| formula | symmetry | system | theory | photon energy of the first bright exciton, with its try's spin-orbit shift [eV] |
|---|---|---|---|---|
| PrBO3 | Pnma | - | derived from HSE06, and from the Bethe-Salpeter equation (on r²SCAN's bands, from G0W0's gap), with any spin-orbit correction | 6.79 |
| ZnGa$_{2}$O$_{4}$ spinel | - | - | derived from HSE06, and from the Bethe-Salpeter equation (on r²SCAN's bands, from G0W0's gap), with any spin-orbit correction | 5.07 |
| C$_{6}$ON$_{4}$ | P2$_{1}$/c, no. 14 | - | derived from HSE06+D3, and from the Bethe-Salpeter equation (on r²SCAN's bands, from G0W0's gap), with any spin-orbit correction | 6.30 |
| NdBrF$_{2}$ | P2$_{1}$/m, no. 11 | gap: G0W0 | derived from HSE06, and from the Bethe-Salpeter equation (on r²SCAN's bands, from G0W0's gap), with any spin-orbit correction | 6.81 |
| Na$_{3}$NdBr$_{6}$ | R$\bar{3}$, no. 148 | gap: G0W0 | derived from HSE06, and from the Bethe-Salpeter equation (on r²SCAN's bands, from G0W0's gap), with any spin-orbit correction | 5.76 |
| InNbO4 | P2/c | - | derived from HSE06, and from the Bethe-Salpeter equation (on r²SCAN's bands, from G0W0's gap), with any spin-orbit correction | 4.55 |
| Hf3SiO8 | I-42m | gap: G0W0 | derived from HSE06, and from the Bethe-Salpeter equation (on r²SCAN's bands, from G0W0's gap), with any spin-orbit correction | 6.61 |
| Y$_{2}$GeO$_{5}$ | C2/c, no. 15 | - | derived from HSE06, and from the Bethe-Salpeter equation (on r²SCAN's bands, from G0W0's gap), with any spin-orbit correction | 6.15 |
| BaGeTeO6 | P312 | gap: G0W0 | derived from HSE06, and from the Bethe-Salpeter equation (on r²SCAN's bands, from G0W0's gap), with any spin-orbit correction | 5.65 |
| Sc$_{2}$In$_{4}$O$_{9}$ | P$\bar{3}$c1, no. 165 | - | derived from HSE06, and from the Bethe-Salpeter equation (on r²SCAN's bands, from G0W0's gap), with any spin-orbit correction | 4.43 |
| gamma-MgH2 | Pbcn | - | derived from the Bethe-Salpeter equation (on r²SCAN's bands, from G0W0's gap), with any spin-orbit correction | 6.16 |
| Cs$_{2}$NaScI$_{6}$ | Fm$\bar{3}$m, no. 225 | - | derived from HSE06, and from the Bethe-Salpeter equation (on r²SCAN's bands, from G0W0's gap), with any spin-orbit correction | 3.69 |
| Hf$_{2}$TiO$_{6}$ | P4$_{2}$/mnm, no. 136 | - | derived from HSE06, and from the Bethe-Salpeter equation (on r²SCAN's bands, from G0W0's gap), with any spin-orbit correction | 4.44 |
| HfZr3O8 | P1 | - | derived from HSE06, and from the Bethe-Salpeter equation (on r²SCAN's bands, from G0W0's gap), with any spin-orbit correction | 5.49 |
| Si2(CN2)N2 | Aea2 | - | derived from the Bethe-Salpeter equation (on r²SCAN's bands, from G0W0's gap), with any spin-orbit correction | 6.53 |
| zircon-type NbBO$_{4}$ | - | - | derived from HSE06, and from the Bethe-Salpeter equation (on r²SCAN's bands, from G0W0's gap), with any spin-orbit correction | 3.87 |